Calculated properties

Hg3TiS2F6 [P-3m1] was studied in r2SCAN+U+rVV10, where its hole mass in the lightest direction equals 1.35 mₑ, its hole mass in the heaviest direction equals 4.80 mₑ, its distance from the holes' edge to the other spin's equals 0.00 eV and its holes' distance to the next band at their edge equals 0.19 eV.